Computed values

crystal, space group, theory, result
SrV(PO4)2, P-1, r2SCAN+U, opposite-spin valence band edge below the VBM 0.43 eV; onset of opposite-spin states above the bottom of the conduction band 0.78 eV
Y3RuGa3, C2/m, DFT-r2SCAN, electronic DOS at the Fermi energy 0.66 per eV per atom